Calculated properties

monoclinic ordered Rb<sub>0.75</sub>Li<sub>0.25</sub>TlCl<sub>2</sub> [#12] | r2SCAN+rVV10 | nearest neighbours (Li–Cl) 2.77 Å | nearest neighbours (Tl–Cl) 3.14 Å | nearest neighbours (Rb–Cl) 3.17 Å
rhombohedral Li<sub>8</sub>LuO<sub>6</sub> [#148] | r2SCAN | nearest neighbours (Li–O) 1.87 Å | nearest neighbours (Lu–O) 2.18 Å
tetragonal Li<sub>2</sub>Nb<sub>2</sub>OsIrGa<sub>2</sub> [#115] | r2SCAN | nearest neighbours (Li–Ga) 2.64 Å | nearest neighbours (Os–Ga) 2.64 Å | nearest neighbours (Li–Nb) 2.65 Å | nearest neighbours (Nb–Ir) 2.66 Å
orthorhombic BaSi<sub>6</sub>N<sub>8</sub> [#44] | r2SCAN | nearest neighbours (Si–N) 1.67 Å | nearest neighbours (Ba–N) 2.79 Å
K5AmO5 [C2/m] | r2SCAN | nearest neighbours (Am–O) 2.08 Å | nearest neighbours (K–O) 2.58 Å
cubic FeCoRhZn [#216] | r2SCAN | nearest neighbours (Co–Zn) 2.53 Å | nearest neighbours (Fe–Co) 2.53 Å | nearest neighbours (Fe–Rh) 2.53 Å
V2Mo3Al [C2/m] | r2SCAN | nearest neighbours (V–Mo) 2.60 Å | nearest neighbours (Mo–Al) 2.67 Å
orthorhombic ordered MnAs<sub>0.5</sub>P<sub>0.5</sub> [#51] | r2SCAN | nearest neighbours (Mn–As) 2.53 Å | nearest neighbours (Mn–P) 2.53 Å
ZnCeCs2O4 [I-4, no. 82] | r2SCAN | nearest neighbours (Zn–O) 1.97 Å | nearest neighbours (Ce–O) 2.11 Å | nearest neighbours (Cs–O) 3.06 Å
orthorhombic Ca<sub>2</sub>Ru<sub>2</sub>Zn [#71] | r2SCAN | nearest neighbours (Ru–Ru) 2.36 Å | nearest neighbours (Ru–Zn) 2.59 Å | nearest neighbours (Ca–Zn) 3.05 Å
monoclinic AuInS<sub>2</sub> [#4] | r2SCAN+rVV10 | nearest neighbours (Au–S) 2.29 Å | nearest neighbours (In–S) 2.53 Å
C7H4CuN4O3 [P-1] | r2SCAN+rVV10 | nearest neighbours (O–H) 0.98 Å | nearest neighbours (C–N) 1.16 Å | nearest neighbours (C–O) 1.27 Å | nearest neighbours (C–C) 1.39 Å | nearest neighbours (Cu–N) 1.92 Å
monoclinic W<sub>2</sub>NiPt<sub>8</sub> [#12] | r2SCAN | nearest neighbours (Ni–Pt) 2.71 Å | nearest neighbours (Pt–Pt) 2.72 Å | nearest neighbours (W–Pt) 2.72 Å
monoclinic Fe<sub>4</sub>AlGe [#12] | r2SCAN | nearest neighbours (Fe–Fe) 2.46 Å | nearest neighbours (Fe–Ge) 2.52 Å | nearest neighbours (Fe–Al) 2.54 Å
monoclinic Na<sub>2</sub>PmErTe<sub>4</sub> [#10] | r2SCAN+rVV10 | nearest neighbours (Er–Te) 3.07 Å | nearest neighbours (Pm–Te) 3.14 Å | nearest neighbours (Na–Te) 3.18 Å
SrLaBi [I4/mmm] | r2SCAN+rVV10 | nearest neighbours (La–La) 3.43 Å | nearest neighbours (Sr–Bi) 3.45 Å